- α-cristobalite SiO2(101) at 4.9 Si-CH3 groups/nm², etch step (*O)3Si(CH3) + HF(g) + HF(g) → (*O)3SiF + CH4(g) + HF(g) (HF replacing CH3, with a second HF as the proton's relay), 1.63 nm² surface cell: RPBE//r2SCAN+rVV10 (remark: not checked against measurements) co-adsorption energy of both molecules before reaction (negative if bound) -0.41 eV, reaction energy (from the separated reactants to the separated products) -1.65 eV, reaction energy (from the separated reactants to the adsorbed products, before desorption) -1.71 eV, desorption energy of both gaseous products 0.07 eV